First-principles data

Calculations on the (110) LaOs2B2 surface (Fddd) with r2SCAN yield a surface energy per unit area of 1.86 J m⁻².
With r2SCAN, we obtain for the (31-1) surface of ScTi3N3 (Cm) a surface energy per unit area of 1.60 J m⁻².
With r2SCAN, we obtain for the (401) MnFe6Co2 surface (C2/m) a surface energy per unit area of 2.38 J m⁻².
With r2SCAN, we obtain for the (0001) Ti5Pt3 surface (P6_3/mcm) a surface energy per unit area of 1.92 J m⁻².
Calculations on the (118) Ba2Ca2Zn3As3F5 surface (P4/nmm) with r2SCAN yield a surface energy per unit area of 0.65 J m⁻².
With r2SCAN, we obtain for the (221) surface of TaZn3 (Pm-3m) a surface energy per unit area of 2.30 J m⁻².
Calculations on the (10-12) Mn3CoNi2 surface (P-3m1) with r2SCAN yield a surface energy per unit area of 2.39 J m⁻².
Calculations on the (010) Si16BC14N surface (P1) with r2SCAN (remark: may be polar) yield a surface energy per unit area of 2.99 J m⁻².
Calculations on the (110) defect chalcopyrite ZnGa2Te4 surface (I-4) with r2SCAN+rVV10 (remark: may be polar) yield a surface energy per unit area of 0.56 J m⁻².
With r2SCAN+rVV10, we obtain for the (101) Cs2SnBr2F2 surface (Pnma) a surface energy per unit area of 0.26 J m⁻².
With r2SCAN, we obtain for the (001) Ag2Au3 surface (P4/m) a surface energy per unit area of 1.06 J m⁻².
With r2SCAN, we obtain for the (20-23) Ti4TaN5 surface (P6_3/mmc) a surface energy per unit area of 2.51 J m⁻².
Calculations on the (010) surface of Ga3AsS3 (Cm) with r2SCAN+rVV10 yield a surface energy per unit area of 0.77 J m⁻².
With r2SCAN, we obtain for the (100) cubic RuSe2 surface a surface energy per unit area of 1.05 J m⁻².
With r2SCAN+rVV10, we obtain for the (011) facet of AgTiO(AsO4) (Pna2_1) (remark: may be polar) a surface energy per unit area of 1.05 J m⁻².
Calculations on the (111) surface of AgO2 (P42/mnm) with r2SCAN yield a surface energy per unit area of 0.39 J m⁻².
Calculations on the (031) Co2NiB surface (Pnma) with r2SCAN yield a surface energy per unit area of 2.53 J m⁻².
With r2SCAN+D4, we obtain for the (111) ZnS surface (Pnma) (remark: perhaps lowered by a distortion) a surface energy per unit area of 0.41 J m⁻².
Calculations on the (10-14) Sr2CuO2Cl surface (R-3m) with r2SCAN+rVV10 yield a surface energy per unit area of 0.67 J m⁻².
With r2SCAN+rVV10, we obtain for the (120) Cu3GeS4 surface (Pmn2_1) a surface energy per unit area of 0.54 J m⁻².
Calculations on the (100) ZnFeOF3 surface (P2_1/m) with r2SCAN+U yield a surface energy per unit area of 0.48 J m⁻².
With r2SCAN, we obtain for the (10-11) Ca3Pb2Si3O11 surface (P3) (remark: may be polar) a surface energy per unit area of 0.93 J m⁻².
Calculations on the (213) ScMgAl2 surface (I4/mmm) with r2SCAN+rVV10 yield a surface energy per unit area of 1.32 J m⁻².
With r2SCAN, we obtain for the (210) MgIn2SnN4 surface (Pmn2_1) a surface energy per unit area of 1.59 J m⁻².
With r2SCAN, we obtain for the (100) surface of GdMnNi2Cu2 (Imm2) a surface energy per unit area of 1.69 J m⁻².
Calculations on the (201) KIn3Cl6 surface (Pmc2_1) with r2SCAN+rVV10 (remark: perhaps lowered by a distortion) yield a surface energy per unit area of 0.08 J m⁻².
With r2SCAN, we obtain for the (102) YTa3O9 surface (P2_1/m) a surface energy per unit area of 1.07 J m⁻².
Calculations on the (20-1) HBO2 surface (C2) with r2SCAN (remark: perhaps lowered by a distortion) yield a surface energy per unit area of 0.31 J m⁻².
With r2SCAN, we obtain for the (010) surface of Rh5Si3 (Pbam) a surface energy per unit area of 2.04 J m⁻².
Calculations on the (11-20) ScWN3 surface (R3c) with r2SCAN yield a surface energy per unit area of 1.65 J m⁻².
Calculations on the (112) NdPdSb2 surface (P4/nmm) with r2SCAN yield a surface energy per unit area of 0.85 J m⁻².
Calculations on the (31-1) Tm5S7 surface (C2/m) with r2SCAN+rVV10 yield a surface energy per unit area of 0.88 J m⁻².